formula, symmetry, case, theory, work function Φ [eV]
ScNi8P2(001), "C2/m, monoclinic", non-spin-polarized, r2SCAN meta-GGA, 4.61